With r2SCAN+rVV10, we obtain for InBa2GeTe5 (Cmc2_1) a V/N of 35.1 Å³ per atom.

With r2SCAN+rVV10, we obtain for Ti2PSe2 (R-3m) a V/N of 19.1 Å³ per atom.